Computed values

With transition-state theory on rev-vdW-DF2//r2SCAN+rVV10, we obtain for the reaction HfCl4 → HfCl3* + Cl* at a full inhibitor layer of aniline (bound by aniline → C6H6N* + H*; 1.4 per nm²) on dehydrated a-SiO2 (1.4 free OH nm⁻², strained and exposed Si) (1.45 nm² surface unit cell, gas-phase pressure of 10 Pa) (remark: not checked against measurements; an unconfirmed saddle; one patch of a glass that a learned potential made; the slab has a lower form; with estimated vibrations) a log k (base 10, k in s⁻¹) for the surface reaction from the adsorbed state at 250 °C of 1.7.

With transition-state theory on HSE06-D3(BJ)//r2SCAN+rVV10, we obtain for the reaction N-H* + Ru(EtCp)2 → N-Ru(EtCp)* + EtCpH (Ru(EtCp)2 = bis(ethylcyclopentadienyl)ruthenium) at a full inhibitor layer of butyltrihydroxysilane (bound by Si(nBu)(OH)3 + NH2* → SiC4H11O3* + NH3; 3.4 per nm²), less one molecule per cell, on amorphous Si3N4 with 4.3 NH2 and 4.3 NH per nm² (1.16 nm² cell, gas at 10 Pa) (remark: not checked against measurements; an unconfirmed saddle; its edge-sharing tetrahedra may be unusually reactive; one patch of a glass that a learned potential made; the reference layer relaxed to a lower form; the slab has a lower form; with estimated vibrations) a log k (base 10, k in s⁻¹) for the surface reaction from the adsorbed state at 250 °C of -23.2.

With transition-state theory on ωB97M-V//r2SCAN+rVV10, we obtain for the reaction O-H* + HfCp2Me2 → O-Hf(C5H5)2Me* + CH4 (HfCp2Me2 = bis(cyclopentadienyl)dimethylhafnium) at a full inhibitor layer of butanethiol (bound by BuSH + OH* → C4H9S* + H2O; 3.3 per nm²) on a-HfO2 with an OH site density of 6.7 sites/nm² (1.19 nm² surface unit cell, gas-phase pressure of 10 Pa) (remark: not checked against measurements; a spectator ligand has slipped on or left its metal; a surface atom is drawn up, over an unknown barrier; an unconfirmed saddle; one patch of a glass that a learned potential made; with estimated vibrations) a log k (base 10, k in s⁻¹) for the surface reaction from the adsorbed state at 250 °C of -14.2.